When Ru2Ni (Pnma, No. 62) is calculated with MACE-MPA-0 (machine-learned potential), the bulk modulus B is 263 GPa. When CoPt2Pd2 (I4/mmm, No. 139) is calculated with PBEsol+SOC, the total magnetic moment per atom is 0.56 μB/atom.